Computed values

Formula, System, Functional, Remark, Result
uncovered (111) face of Y2O3 in its bixbyite form, "Si atom (in C3H9Si; bonded to 3 C, and to O of the surface) of reacted SiMe3Cl (split into C3H9Si (on O and Y) and Cl (on Y)), surface coverage 0.52 nm⁻²", PBEsol ΔSCF on r2SCAN+rVV10 geometries, "its lab check passed, but had no case like this; other products may be lower", "core-level Si 2p3/2 binding energy (from the vacuum level of the adsorbate-free surface, calibrated to one measured line) 105.66 eV"
"hydroxylated ZnO(10-10) surface of wurtzite with 3.0 terminal OH, 3.0 bridging OH and 3.0 H2O molecules per nm²", "Si atom (in ClH2Si; bonded to 2 H and Cl, and to O of the surface) of the adsorbed product of the step O-H* + SiH2Cl2 → O-SiH2Cl* + HCl, surface coverage 0.75 nm⁻²", PBEsol ΔSCF on r2SCAN+rVV10 geometries, "its lab check passed, but had no case like this; the product may have lower forms", "core-level Si 2p3/2 binding energy (from the vacuum level of the adsorbate-free surface, calibrated to one measured line) 106.35 eV"
dimerized (100) surface of Si0.5Ge0.5 with (2×1) periodicity and one chlorine atom adsorbed on each dimer atom, "surface Si atom (bonded to Cl and 2 Ge, and to F of the adsorbate; 1.2 Å below the adsorbate-free surface's top heavy atom) beside reacted F2 (split into 2 × F (on Si)), surface coverage 0.82 nm⁻²", HSE06 ΔSCF on r2SCAN+rVV10 geometries, one random arrangement of the alloy; other products may be lower, "core-level Si 2p3/2 binding energy (from the vacuum level of the adsorbate-free surface, calibrated to one measured line) 107.21 eV; core-level Si 2p3/2 binding-energy shift (relative to the substrate's own line) 1.78 eV"
"hydroxylated α-Al2O3(0001), with 15.3 bridging OH per nm²", "Si atom (in a molecule with no bond to the surface; bonded to 2 H and 2 N) of intact adsorbed SiH2(NHtBu)2, coverage 0.73 per nm²", PBEsol ΔSCF on r2SCAN+rVV10 geometries, "its lab check passed, but had no case like this", "core-level Si 2p3/2 binding energy (from the vacuum level of the adsorbate-free surface, calibrated to one measured line) 105.45 eV"
adsorbate-free hexagonal La2O3(0001), "Si atom (in Cl3Si; bonded to 3 Cl, and to O of the surface) of reacted SiCl4 (split into Cl3Si (on La and O) and Cl (on La)), surface coverage 0.83 nm⁻²", HSE06 ΔSCF on r2SCAN+rVV10 geometries, "its lab check passed, but had no case like this; other products may be lower; a little less sure, as it converged slowly", "core-level Si 2p3/2 binding energy (from the vacuum level of the adsorbate-free surface, calibrated to one measured line) 108.32 eV"
clean (100) surface of TiN, "Si atom (in C2H6ClSi; bonded to 2 C and Cl, and to Ti of the surface) of reacted SiMe2Cl2 (split into C2H6ClSi (on Ti) and Cl (on Ti)), surface coverage 0.86 nm⁻²", RPBE ΔSCF on r2SCAN+rVV10 geometries, "its lab check passed, but had no case like this; other products may be lower", "core-level Si 2p3/2 binding energy (from the Fermi level, calibrated to one measured line) 100.13 eV"
"(111)-oriented CoSi2 with a bare surface ending in the atomic planes Si, Co, Si", "surface Si atom (bonded to 3 Co and 2 Si, and to Cl of the adsorbate; 0.1 Å below the adsorbate-free surface's top heavy atom; one of 2 alike) beside intact adsorbed SnCl4, surface coverage 0.91 nm⁻²", r2SCAN ΔSCF on r2SCAN+rVV10 geometries, "its lab check passed, but had no case like this; partly dissociated, with a bond stretched by over 18%; at best metastable, as a reacted form is lower", "core-level Si 2p3/2 binding energy (from the Fermi level, calibrated to one measured line) 99.34 eV; core-level Si 2p3/2 binding-energy shift (relative to the substrate's own line) -0.05 eV; initial-state part of the Si 2p3/2 shift (relative to the substrate's own line) 0.15 eV; final-state (screening) part of the Si 2p3/2 shift (relative to the substrate's own line) -0.20 eV"
amorphous SiO2 surface at a coverage of 4.1 F atoms per nm², "surface Si atom (bonded to 4 O, and to N of the adsorbate; 1.2 Å below the adsorbate-free surface's top heavy atom) beside intact adsorbed Hf(NEtMe)4, surface coverage 0.69 nm⁻²", HSE06 ΔSCF on r2SCAN+rVV10 geometries, "its lab check passed, but had no case like this; one small patch, and a learned potential made the glass; the surface is metastable, as it has a lower form", "core-level Si 2p3/2 binding energy (from the vacuum level of the adsorbate-free surface, calibrated to one measured line) 109.13 eV; core-level Si 2p3/2 binding-energy shift (relative to the substrate's own line) -0.44 eV"
"HfO2(-111) (monoclinic, clean surface)", "Si atom (in C2H6ClSi; bonded to 2 C and Cl, and to O of the surface) of reacted SiMe2Cl2 (split into C2H6ClSi (on Hf and O) and Cl (on Hf)), surface coverage 0.76 nm⁻²", r2SCAN ΔSCF on r2SCAN+rVV10 geometries, "its lab check passed, but had no case like this; other products may be lower", "core-level Si 2p3/2 binding energy (from the vacuum level of the adsorbate-free surface, calibrated to one measured line) 107.22 eV"
bare (101) surface of anatase TiO2, "Si atom (bonded to 3 Cl and Si; one of 2 alike) of intact adsorbed Si2Cl6, surface coverage 0.86 nm⁻²", PBEsol ΔSCF on r2SCAN+rVV10 geometries, "its lab check passed, but had no case like this; at best metastable, as a reacted form is lower", "core-level Si 2p3/2 binding energy (from the vacuum level of the adsorbate-free surface, calibrated to one measured line) 108.57 eV"
bare (100)-oriented germanium surface with asymmetric dimers in a primitive (2×2) pattern, "Si atom (in Cl3Si; bonded to 3 Cl, and to Ge of the surface; one of 2 alike) of the adsorbed product of the step Si2Cl6 → SiCl3* + SiCl3* (SiCl3 = trichlorosilyl), surface coverage 0.78 nm⁻²", r2SCAN ΔSCF on r2SCAN+rVV10 geometries, "its lab check passed, but had no case like this; the product may have lower forms", "core-level Si 2p3/2 binding energy (from the vacuum level of the adsorbate-free surface, calibrated to one measured line) 106.95 eV"
clean Al(111) surface, "Si atom (bonded to Cl and Si, and to Al of the surface) of intact adsorbed Si2Cl6, surface coverage 0.91 nm⁻²", RPBE ΔSCF on r2SCAN+rVV10 geometries, "its lab check passed, but had no case like this; partly dissociated, with a bond stretched by over 18%; at best metastable, as a reacted form is lower", "core-level Si 2p3/2 binding energy (from the Fermi level, calibrated to one measured line) 101.03 eV"
"Si(110) with a full monolayer of H, one bound to each top Si atom", "surface Si atom (bonded to H and 2 Si, and to O of the adsorbate; 1.3 Å above the adsorbate-free surface's top heavy atom) beside reacted H2O2 (split into 2 × OH (on Si)), surface coverage 0.80 nm⁻²", PBEsol ΔSCF on r2SCAN+rVV10 geometries, other products may be lower, "core-level Si 2p3/2 binding energy (from the vacuum level of the adsorbate-free surface, calibrated to one measured line) 105.28 eV; core-level Si 2p3/2 binding-energy shift (relative to the substrate's own line) 1.25 eV"
pristine C54 TiSi2(001), "surface Si atom (bonded to 3 Si and 4 Ti, and to Al of the adsorbate; 0.5 Å below the adsorbate-free surface's top heavy atom) beside reacted AlMeCl2 (inserted into a surface bond), surface coverage 0.64 nm⁻²", r2SCAN ΔSCF on r2SCAN+rVV10 geometries, "its lab check passed, but had no case like this; the thin slab distorts; the surface is metastable, as it has a lower form; other products may be lower", "core-level Si 2p3/2 binding energy (from the Fermi level, calibrated to one measured line) 99.04 eV; core-level Si 2p3/2 binding-energy shift (relative to the substrate's own line) 0.07 eV; initial-state part of the Si 2p3/2 shift (relative to the substrate's own line) -0.05 eV; final-state (screening) part of the Si 2p3/2 shift (relative to the substrate's own line) 0.12 eV"
clean (111) surface of Cu2O, "Si atom (in ClH2Si; bonded to 2 H and Cl, and to O of the surface) of reacted SiH2Cl2 (split into ClH2Si (on Cu and O) and Cl (on Cu)), surface coverage 0.81 nm⁻²", r2SCAN ΔSCF on r2SCAN+rVV10 geometries, "its lab check passed, but had no case like this; another termination may be more stable; the surface is metastable, as it has a lower form; includes a rearrangement of the slab; other products may be lower; less sure, as electrons probably drifted into a level that the hole pulls down", "core-level Si 2p3/2 binding energy (from the vacuum level of the adsorbate-free surface, calibrated to one measured line) 107.38 eV"
clean c-TaN(100) with a distorted structure, "Si atom (in SiH2; bonded to 2 H, and to N of the surface) of reacted SiH3Cl (split into SiH2 (on N and Ta), H (on Ta) and Cl (on Ta)), surface coverage 0.65 nm⁻²", RPBE ΔSCF on r2SCAN+rVV10 geometries, "its lab check passed, but had no case like this; the thin slab distorts; the surface is metastable, as it has a lower form; the slab is probably too thin, so it may be 0.4 eV off; other products may be lower", "core-level Si 2p3/2 binding energy (from the Fermi level, calibrated to one measured line) 100.53 eV"
clean (10-10) surface of GaN, "Si atom (bonded to 3 Cl and Si, and to N of the surface) of intact adsorbed Si2Cl6, surface coverage 1.01 nm⁻²", HSE06 ΔSCF on r2SCAN+rVV10 geometries, "its lab check passed, but had no case like this; partly dissociated, with a bond stretched by over 18%; at best metastable, as a reacted form is lower", "core-level Si 2p3/2 binding energy (from the vacuum level of the adsorbate-free surface, calibrated to one measured line) 107.86 eV"
clean (110) surface of InP, "Si atom (in ClH2Si; bonded to 2 H and Cl, and to P of the surface) of reacted SiH2Cl2 (split into ClH2Si (on P) and Cl (on In)), surface coverage 0.68 nm⁻²", r2SCAN ΔSCF on r2SCAN+rVV10 geometries, "its lab check passed, but had no case like this; other products may be lower", "core-level Si 2p3/2 binding energy (from the vacuum level of the adsorbate-free surface, calibrated to one measured line) 106.52 eV"
bare β-Si3N4 (10-10) surface, "surface Si atom (bonded to 3 N, and to Cl of the adsorbate; 0.1 Å above the adsorbate-free surface's top heavy atom) beside intact adsorbed HCl, surface coverage 0.76 nm⁻²", r2SCAN ΔSCF on r2SCAN+rVV10 geometries, "its lab check passed, but had no case like this; at best metastable, as a reacted form is lower", "core-level Si 2p3/2 binding energy (from the vacuum level of the adsorbate-free surface, calibrated to one measured line) 108.36 eV; core-level Si 2p3/2 binding-energy shift (relative to the substrate's own line) 0.97 eV; initial-state part of the Si 2p3/2 shift (relative to the substrate's own line) 0.92 eV; final-state (screening) part of the Si 2p3/2 shift (relative to the substrate's own line) 0.05 eV"
"Mo(110), with half a layer of O in threefold hollows (2×1)", "Si atom (in C8H21N2Si; bonded to H and 2 N, and to O of the surface) of reacted SiH2(NHtBu)2 (split into C8H21N2Si (on O) and H (on Mo)), coverage 0.55 per nm²", r2SCAN ΔSCF on r2SCAN+rVV10 geometries, "its lab check passed, but had no case like this; other products may be lower", "core-level Si 2p3/2 binding energy (from the Fermi level, calibrated to one measured line) 101.75 eV"
clean Cu(111) surface, "Si atom (in a molecule with no bond to the surface; bonded to C and 3 Cl) of intact adsorbed Si(nPr)Cl3, surface coverage 1.14 nm⁻²", PBEsol ΔSCF on r2SCAN+rVV10 geometries, "its lab check passed, but had no case like this; at best metastable, as a reacted form is lower; a charge-transfer final state, so the main line may lie higher", "core-level Si 2p3/2 binding energy (from the Fermi level, calibrated to one measured line) 102.67 eV"
"ZrO2(-111) (monoclinic, clean surface)", "Si atom (bonded to 4 F, and to O of the surface) of intact adsorbed SiF4, surface coverage 0.75 nm⁻²", PBEsol ΔSCF on r2SCAN+rVV10 geometries, "its lab check passed, but had no case like this; at best metastable, as a reacted form is lower", "core-level Si 2p3/2 binding energy (from the vacuum level of the adsorbate-free surface, calibrated to one measured line) 108.38 eV"
clean NiSi(010) surface (indexed in Pnma with b as the shortest axis), "surface Si atom (bonded to 4 Ni and Si, and to Al of the adsorbate; 0.2 Å above the adsorbate-free surface's top heavy atom) beside intact adsorbed AlMeCl2, surface coverage 0.89 nm⁻²", r2SCAN ΔSCF on r2SCAN+rVV10 geometries, "its lab check passed, but had no case like this; the thin slab distorts; the surface is metastable, as it has a lower form; at best metastable, as a reacted form is lower", "core-level Si 2p3/2 binding energy (from the Fermi level, calibrated to one measured line) 98.84 eV; core-level Si 2p3/2 binding-energy shift (relative to the substrate's own line) -0.73 eV; initial-state part of the Si 2p3/2 shift (relative to the substrate's own line) -0.70 eV; final-state (screening) part of the Si 2p3/2 shift (relative to the substrate's own line) -0.03 eV"
non-passivated (11-20) surface of 4H-SiC, "surface Si atom (bonded to 3 C, and to C of the adsorbate; level with the adsorbate-free surface's top heavy atom) beside intact adsorbed pyridine, surface coverage 0.93 nm⁻²", r2SCAN ΔSCF on r2SCAN+rVV10 geometries, -, "core-level Si 2p3/2 binding energy (from the vacuum level of the adsorbate-free surface, calibrated to one measured line) 105.14 eV; core-level Si 2p3/2 binding-energy shift (relative to the substrate's own line) -0.39 eV; initial-state part of the Si 2p3/2 shift (relative to the substrate's own line) -0.54 eV; final-state (screening) part of the Si 2p3/2 shift (relative to the substrate's own line) 0.15 eV"